Computed values

ilmenite CoMnO3, gap: own, wavelength: 589, thickness: 500 / r²SCAN+U with independent particles and r²SCAN+U's gap, at long wavelengths / long-wavelength refractive index (IPA): 2.77 / static birefringence Δn (IPA): 0.117